Zr2TaAu (Ama2) / PET-MAD-S 1.6 (machine-learned potential) / G$_{H}$ 59.94 GPa / aggregate Young's modulus Y (VRH) 156.1 GPa / highest Gamma-point phonon wavenumber of the calculated cell 244.7 cm-1 / excess enthalpy over a mechanical mixture of Pm$\bar{3}$n Zr$_{3}$Au and Pm$\bar{3}$n Ta$_{3}$Au 24.71 meV per atom
ZrMoP$_{2}$ (Imm2) / PET-OMat-S (machine-learned potential) / G$_{H}$ 81.49 GPa / aggregate Young's modulus Y (VRH) 208.4 GPa / Poisson's ratio (Hill) 0.279 / polycrystalline longitudinal elastic wave velocity v$_{l}$ 6.495 km s⁻¹ / v$_{t}$ (polycrystal) 3.596 km s⁻¹ / θ$_{D}$^el 469.3 K
ScInAlN$_{3}$ (Cc) / PBE / G$_{H}$ 62.67 GPa / aggregate Young's modulus Y (VRH) 164.8 GPa
RbK2AuO (P4/mmm) / PW91 / G$_{H}$ 10.96 GPa / aggregate Young's modulus Y (VRH) 27.28 GPa / highest Gamma-point phonon wavenumber of the calculated cell 211.8 cm-1 / Poisson's ratio (Hill) 0.245 / polycrystalline longitudinal elastic wave velocity v$_{l}$ 2.858 km s⁻¹ / v$_{t}$ (polycrystal) 1.661 km s⁻¹
AuInSn (C2/m) / PET-OMAD-S (machine-learned potential) / G$_{H}$ 11.76 GPa / aggregate Young's modulus Y (VRH) 33.20 GPa
cubic perovskite CsHgF$_{3}$ / PBE / G$_{H}$ 16.61 GPa / aggregate Young's modulus Y (VRH) 44.79 GPa / elastic modulus C$_{11}$ 80.56 GPa / elastic modulus C$_{12}$ 33.71 GPa / elastic modulus C$_{44}$ 13.15 GPa
InAl3O6 (R3) / PBE / G$_{H}$ 108.9 GPa / aggregate Young's modulus Y (VRH) 276.6 GPa / elastic modulus C$_{11}$ 385.5 GPa / elastic modulus C$_{12}$ 150.6 GPa
ScVGe$_{4}$ (F222) / MACE-MPA-0 (machine-learned potential) / G$_{H}$ 72.92 GPa / aggregate Young's modulus Y (VRH) 181.5 GPa
Fe$_{8}$Co$_{4}$NiPd$_{3}$ (Pmm2) / PET-OMat-S (machine-learned potential) / G$_{H}$ 30.84 GPa / aggregate Young's modulus Y (VRH) 84.30 GPa / highest Gamma-point phonon wavenumber of the calculated cell 269.6 cm-1 / Poisson's ratio (Hill) 0.367 / polycrystalline longitudinal elastic wave velocity v$_{l}$ 4.057 km s⁻¹ / v$_{t}$ (polycrystal) 1.860 km s⁻¹
In$_{2}$Ga$_{3}$As$_{3}$N$_{2}$ (C2) / PBEsol (remark: doubtful) / G$_{H}$ 44.94 GPa / aggregate Young's modulus Y (VRH) 115.6 GPa / Poisson's ratio (Hill) 0.286 / Vickers hardness predicted by an empirical model 6.786 GPa / polycrystalline longitudinal elastic wave velocity v$_{l}$ 5.000 km s⁻¹ / v$_{t}$ (polycrystal) 2.738 km s⁻¹
Ni3AgAl6 (P-3m1) / MACE-MPA-0 (machine-learned potential) / G$_{H}$ 69.94 GPa / aggregate Young's modulus Y (VRH) 177.1 GPa / elastic modulus C$_{11}$ 215.0 GPa / elastic modulus C$_{12}$ 83.04 GPa / elastic modulus C$_{13}$ 67.97 GPa / elastic modulus C$_{33}$ 271.7 GPa
Sr$_{2}$HfTiO$_{6}$ (Fm$\bar{3}$m) / PBE+U / G$_{H}$ 102.8 GPa / aggregate Young's modulus Y (VRH) 254.6 GPa / Poisson's ratio (Hill) 0.238 / polycrystalline longitudinal elastic wave velocity v$_{l}$ 6.941 km s⁻¹ / v$_{t}$ (polycrystal) 4.069 km s⁻¹ / θ$_{D}$^el 566.7 K
Na$_{2}$LiN$_{3}$O$_{6}$ (Imm2) / PBEsol / G$_{H}$ 8.17 GPa / aggregate Young's modulus Y (VRH) 22.47 GPa / highest Gamma-point phonon wavenumber of the calculated cell 1346 cm-1 / excess enthalpy over a mechanical mixture of Imm2 NaNO$_{2}$ and Imm2 LiNO$_{2}$ 11.37 meV per atom / Poisson's ratio (Hill) 0.375 / polycrystalline longitudinal elastic wave velocity v$_{l}$ 4.347 km s⁻¹
YRe2GeC (Cmcm) / MACE-MPA-0 (machine-learned potential) / G$_{H}$ 45.50 GPa / aggregate Young's modulus Y (VRH) 124.8 GPa / highest Gamma-point phonon wavenumber of the calculated cell 837.2 cm-1 / Poisson's ratio (Hill) 0.372 / polycrystalline longitudinal elastic wave velocity v$_{l}$ 4.465 km s⁻¹ / v$_{t}$ (polycrystal) 2.017 km s⁻¹
FePtNi$_{2}$ (Imma) / MACE-MPA-0 (machine-learned potential) / G$_{H}$ 102.0 GPa / aggregate Young's modulus Y (VRH) 264.4 GPa / Poisson's ratio (Hill) 0.296 / polycrystalline longitudinal elastic wave velocity v$_{l}$ 5.390 km s⁻¹ / v$_{t}$ (polycrystal) 2.899 km s⁻¹ / θ$_{D}$^el 414.1 K
In$_{2}$Ga$_{2}$As$_{3}$Sb (R3m) / MACE-MPA-0 (machine-learned potential) / G$_{H}$ 23.31 GPa / aggregate Young's modulus Y (VRH) 60.73 GPa / elastic modulus C$_{11}$ 88.40 GPa / elastic modulus C$_{12}$ 35.20 GPa / elastic modulus C$_{13}$ 29.53 GPa / elastic modulus C$_{33}$ 96.92 GPa
Y2NiPtSb2 (P-4m2) / SevenNet-l3i5 (machine-learned potential) / G$_{H}$ 34.97 GPa / aggregate Young's modulus Y (VRH) 93.60 GPa / excess enthalpy over a mechanical mixture of F$\bar{4}$3m YNiSb and F$\bar{4}$3m YPtSb -2.879 meV per atom / Poisson's ratio (Hill) 0.338 / polycrystalline longitudinal elastic wave velocity v$_{l}$ 4.184 km s⁻¹ / v$_{t}$ (polycrystal) 2.069 km s⁻¹
Au$_{2}$Ge$_{2}$Te$_{5}$ (P$\bar{3}$m1) / PET-OMAD-S (machine-learned potential) (remark: doubtful: the cell is unstable against strain in DFT) / G$_{H}$ 23.14 GPa / aggregate Young's modulus Y (VRH) 62.45 GPa / elastic modulus C$_{11}$ 102.3 GPa / elastic modulus C$_{12}$ 50.31 GPa / elastic modulus C$_{13}$ 57.67 GPa / elastic modulus C$_{33}$ 86.47 GPa
silver indium telluride (I$\bar{4}$2d) / PBEsol / G$_{H}$ 14.48 GPa / aggregate Young's modulus Y (VRH) 39.19 GPa / elastic modulus C$_{11}$ 56.18 GPa / elastic modulus C$_{12}$ 38.65 GPa / elastic modulus C$_{13}$ 38.64 GPa / elastic modulus C$_{33}$ 56.07 GPa
ordered CdSe$_{0.25}$S$_{0.75}$ (P$\bar{4}$3m) / SevenNet-0 (machine-learned potential) / G$_{H}$ 12.01 GPa / aggregate Young's modulus Y (VRH) 33.24 GPa / excess enthalpy over a mechanical mixture of F$\bar{4}$3m CdS and F$\bar{4}$3m CdSe 2.984 meV per atom
In$_{3}$AlGaP$_{5}$ (Cm) / GFN1-xTB (tight binding) / G$_{H}$ 31.09 GPa / aggregate Young's modulus Y (VRH) 81.25 GPa / highest Gamma-point phonon wavenumber of the calculated cell 398.7 cm-1 / excess enthalpy over a mechanical mixture of Imm2 In$_{3}$Al$_{2}$P$_{5}$ and Imm2 In$_{3}$Ga$_{2}$P$_{5}$ -13.00 meV per atom / Poisson's ratio (Hill) 0.307 / Vickers hardness predicted by an empirical model 4.694 GPa
ordered Sc$_{0.25}$Al$_{0.75}$N (Pm$\bar{3}$m) / PET-OMAD-S (machine-learned potential) / G$_{H}$ 196.5 GPa / aggregate Young's modulus Y (VRH) 466.6 GPa / excess enthalpy over a mechanical mixture of Fm$\bar{3}$m ScN and Fm$\bar{3}$m AlN 158.0 meV per atom / Poisson's ratio (Hill) 0.187 / polycrystalline longitudinal elastic wave velocity v$_{l}$ 11.14 km s⁻¹ / v$_{t}$ (polycrystal) 6.910 km s⁻¹
Cu3AgSO (R3m) / MACE-MPA-0 (machine-learned potential) (remark: doubtful: it relaxed to a cell whose proportions differ from the given one's by over 8%) / G$_{H}$ 3.51 GPa / aggregate Young's modulus Y (VRH) 10.27 GPa / highest Gamma-point phonon wavenumber of the calculated cell 496.6 cm-1 / excess enthalpy over a mechanical mixture of P$\bar{4}$3m Ag$_{4}$SO and P$\bar{4}$3m Cu$_{4}$SO -15.25 meV per atom / Poisson's ratio (Hill) 0.462 / polycrystalline longitudinal elastic wave velocity v$_{l}$ 3.026 km s⁻¹
SnPb$_{3}$Ge$_{2}$Si$_{2}$ (Fmm2) / PET-OMAD-S (machine-learned potential) (remark: doubtful: it relaxed to a cell whose proportions differ from the given one's by over 8%) / G$_{H}$ 11.35 GPa / aggregate Young's modulus Y (VRH) 31.41 GPa / highest Gamma-point phonon wavenumber of the calculated cell 331.1 cm-1 / excess enthalpy over a mechanical mixture of Pmm2 Sn$_{2}$GeSi and Pmm2 Pb$_{2}$GeSi 9.843 meV per atom